First-principles data

Q: What does rev-vdW-DF2 give for the reaction AlCpCl2* → AlCpCl* + Cl* on Al/Ru-terminated RuAl(110) (remark: this method missed its lab check; an adsorbate's ring lies on the surface, and has nearly left its metal; the top lies below the separated reactants or products)?
A: The transition-state energy relative to the adsorbed reactant is 0.26 eV.

Task: estimate the one-shot HSE06 on r2SCAN+rVV10 orbitals and geometries result for an unsupported (100) nanosheet comprising 8 cationic layers of t-Hf0.5Zr0.5O2 (P42/nmc) (hkl relative to a 3.6 Å × 3.6 Å × 5.2 Å cell, alternating Hf and Zr cation planes, each surface covered with 1 H2O per 37 Å² cell) (remark: not checked against measurements; the bare film is only metastable; it may have no barrier to the lower form; sensitive to the arrangement of H; only metastable).
Answer: ΔIP vs. bare film (bulk VBM reference, mean of both surfaces) -0.44 eV